DFT results

Crystal; Symmetry; Theory; Formation energy [eV per atom]
LaMn2Ge2; I4/mmm; DFT-r2SCAN; -0.65